MgO, point defect Cu_{Mg}, charge +1, spin 1, about Oh symmetry, nucleus: Cu with 6 O at 2.03 Å, part of the defect and with the most spin by DD-PBE0 on HSE06 geometries (remark: transition-metal guests' couplings missed their lab check; the orbital term is left out, and may be large) => dipolar ⁶³Cu hyperfine coupling A_dip (A∥ = A_iso + 2A_dip) 0.00 MHz
ZnO, Mg_{Zn}–Cu_{Zn} pair, charge 0, spin 1/2, about C1 symmetry, nucleus: Cu with 4 O at 1.89 to 2.04 Å, part of the defect and with the most spin by r2SCAN on HSE06 geometries (remark: transition-metal guests' couplings missed their lab check; the orbital term is left out, and may be large) => dipolar ⁶³Cu hyperfine coupling A_dip (A∥ = A_iso + 2A_dip) 254 MHz
monoclinic HfO2, Cu_{i}–Sr_{Hf} pair, charge 0, spin 1/2, about C1 symmetry, nucleus: Cu with 4 O at 1.90 to 1.93 Å and 2 Hf at 2.55 Å, part of the defect and with the most spin by DD-PBE0 on HSE06 geometries (remark: transition-metal guests' couplings missed their lab check; the orbital term is left out, and may be large) => dipolar ⁶³Cu hyperfine coupling A_dip (A∥ = A_iso + 2A_dip) -249 MHz